An In atom (bonded to 5 O and 1 H; to 5 O without the defect; 2.18 Å from the defect) at interstitial H (charge -1; as H on metal; nearest metals Zn at 1.7 Å, Zn at 1.9 Å, In at 2.2 Å, Ga at 2.7 Å and Ga at 3.1 Å) in a-InGaZnO$_4$ model prepared by cooling at 3 K/ps was studied in r2SCAN meta-GGA (remark: such values missed their lab check, which had only other elements; a learned potential made the glass; usually not the lowest form at this charge; includes a lasting rearrangement of the glass), where its quadrupole coupling C_Q of ¹¹⁵In equals 201 MHz and its field-gradient asymmetry η equals 0.04.